First-principles data

We ran r2SCAN+rVV10 with HSE06 band edges on a rhombohedral GeSb2Te4(0001)/orthorhombic Y3TaO7(110) junction (remark: this method missed its lab check) and found that its conduction band offset Ec(GeSb2Te4) − Ec(Y3TaO7) is -1.96 eV.

When a rhombohedral Ba2BiSbO6(11-20)/chalcopyrite CuAlTe2(110) junction is calculated with r2SCAN+rVV10 with HSE06 band edges (remark: this method missed its lab check), the conduction band offset Ec(Ba2BiSbO6) − Ec(CuAlTe2) is -0.09 eV.

When Fm-3m PbSe(111) on Cmc21 Rb2Se3(110) is calculated with r2SCAN+rVV10 with HSE06 band edges (remark: this method missed its lab check), the conduction band offset Ec(PbSe) − Ec(Rb2Se3) is -0.61 eV.

We ran r2SCAN+rVV10 with HSE06 band edges on a rhombohedral GeSb2Te4(0001)/rhombohedral MgAl2Se4(0001) junction (remark: this method missed its lab check) and found that its conduction band offset Ec(GeSb2Te4) − Ec(MgAl2Se4) is -1.04 eV.

When an α-Ge3N4(10-10)/cubic CsPbF3(110) junction is calculated with r2SCAN+rVV10 with HSE06 band edges (remark: this method missed its lab check), the conduction band offset Ec(Ge3N4) − Ec(CsPbF3) is 0.60 eV.

When an orthorhombic TlI(001)/cubic LaP(100) junction is calculated with r2SCAN+rVV10 with HSE06 band edges (remark: this method missed its lab check), the conduction band offset Ec(TlI) − Ec(LaP) is 0.93 eV.

We ran r2SCAN+rVV10 with HSE06 band edges on an orthorhombic PdSe2(001)/orthorhombic SrN6(001) junction and found that its conduction band offset Ec(PdSe2) − Ec(SrN6) is -1.55 eV.

We ran r2SCAN+rVV10 with HSE06 band edges on Fdd2 Ag2O3(110) on P-62m CaAgAs(10-10) and found that its conduction band offset Ec(Ag2O3) − Ec(CaAgAs) is -0.26 eV.

We ran r2SCAN+rVV10 with HSE06 band edges on a pyrite-type PtAs2(100)/orthorhombic MoO3(100) junction (remark: this method missed its lab check) and found that its conduction band offset Ec(PtAs2) − Ec(MoO3) is -0.16 eV.

When a cubic PbS(110)/pyrochlore La2Zr2O7(110) junction is calculated with r2SCAN+rVV10 with HSE06 band edges (remark: this method missed its lab check), the conduction band offset Ec(PbS) − Ec(La2Zr2O7) is -3.01 eV.

We ran r2SCAN+rVV10 with HSE06 band edges on a tetragonal BaSe3(101)/monoclinic Bi2Se3O10(100) junction (remark: this method missed its lab check) and found that its conduction band offset Ec(BaSe3) − Ec(Bi2Se3O10) is 1.23 eV.

When P-43m Cu3TaS4(110) on Pnna BiTaO4(010) is calculated with r2SCAN+rVV10 with HSE06 band edges (remark: this method missed its lab check), the conduction band offset Ec(Cu3TaS4) − Ec(BiTaO4) is 0.54 eV.

When an orthorhombic PdSe2(001)/orthorhombic PbZrO3(001) junction is calculated with r2SCAN+rVV10 with HSE06 band edges, the conduction band offset Ec(PdSe2) − Ec(PbZrO3) is -2.29 eV.

When P21/c Bi2O3(010) on P3121 Te(10-10) is calculated with r2SCAN+rVV10 with HSE06 band edges (remark: this method missed its lab check), the conduction band offset Ec(Bi2O3) − Ec(Te) is 0.96 eV.

We ran r2SCAN+rVV10 with HSE06 band edges on a cubic CsCl(100)/tetragonal Pb2ZrTiO6(110) [perovskite (100)] junction (remark: this method missed its lab check) and found that its conduction band offset Ec(CsCl) − Ec(Pb2ZrTiO6) is 0.90 eV.

We ran r2SCAN+rVV10 with HSE06 band edges on an orthorhombic CsS(101)/rhombohedral GeTe(11-20) junction (remark: this method missed its lab check) and found that its conduction band offset Ec(CsS) − Ec(GeTe) is 0.00 eV.

When an orthorhombic SrHfO3(010)/cubic PbS(100) junction is calculated with r2SCAN+rVV10 with HSE06 band edges (remark: this method missed its lab check), the conduction band offset Ec(SrHfO3) − Ec(PbS) is 2.72 eV.

We ran r2SCAN+rVV10 with HSE06 band edges on an orthorhombic ScAlN2(110) [wurtzite (10-10)]/tetragonal PbClF(001) junction (remark: this method missed its lab check) and found that its conduction band offset Ec(ScAlN2) − Ec(PbClF) is 0.95 eV.

When a tetragonal Bi2O2Se(101)/TiO2(110) [P42/mnm] junction is calculated with r2SCAN+rVV10 with HSE06 band edges (remark: this method missed its lab check), the conduction band offset Ec(Bi2O2Se) − Ec(TiO2) is 0.03 eV.

We ran r2SCAN+rVV10 with HSE06 band edges on Pnna BiNbO4(010) on Fd-3m Si(110) (remark: this method missed its lab check) and found that its conduction band offset Ec(BiNbO4) − Ec(Si) is 0.01 eV.

We ran r2SCAN+rVV10 with HSE06 band edges on R-3m KBiS2(10-14) on P-4m2 AlInP2(100) [zincblende (110)] (remark: this method missed its lab check) and found that its conduction band offset Ec(KBiS2) − Ec(AlInP2) is -1.41 eV.

We ran r2SCAN+rVV10 with HSE06 band edges on an orthorhombic Y3TaO7(010)/orthorhombic Bi2GeO5(100) junction (remark: this method missed its lab check) and found that its conduction band offset Ec(Y3TaO7) − Ec(Bi2GeO5) is 1.52 eV.

When a cubic PbS(100)/hexagonal InGaO3(11-20) junction is calculated with r2SCAN+rVV10 with HSE06 band edges (remark: this method missed its lab check), the conduction band offset Ec(PbS) − Ec(InGaO3) is -0.36 eV.

We ran r2SCAN+rVV10 with HSE06 band edges on a trigonal BaMg2P2(0001)/monoclinic Bi2Se3O10(110) junction (remark: this method missed its lab check) and found that its conduction band offset Ec(BaMg2P2) − Ec(Bi2Se3O10) is 0.30 eV.